Ba2MgCu (R3m), on the lattice of Ba2MgPd
functional: HSE
density of states within about 0.2 eV of the Fermi level: 0.741 states/eV per atom
mean Fermi velocity: 4.319 10⁵ m/s

intermetallic CaYZn<sub>2</sub> (Fm-3m)
functional: rMS-RPBEl
density of states within about 0.2 eV of the Fermi level: 0.613 states/eV per atom
mean Fermi velocity: 5.255 10⁵ m/s

CdLaYAl (F-43m), on the lattice of MgLaYAl
functional: r²SCAN
density of states within about 0.2 eV of the Fermi level: 0.709 states/eV per atom
mean Fermi velocity: 3.429 10⁵ m/s

intermetallic ZrAg<sub>2</sub>In (P4mm)
functional: HSE
density of states within about 0.2 eV of the Fermi level: 0.444 states/eV per atom
mean Fermi velocity: 5.817 10⁵ m/s